Computed values

r2SCANh predicts that Mg3HgO2S2 [C2] (remark: doubtful: it includes the strain energy of another functional's geometry) has an energy of mixing from Hg2OS and Mg2OS in the I-42d structure of -24.10 meV/atom.

TPSS predicts that monoclinic MgHg3O2S2 [C2] (remark: doubtful: it includes the strain energy of another functional's geometry) has an energy of mixing from Hg2OS and Mg2OS in the I-42d structure of -4.685 meV/atom.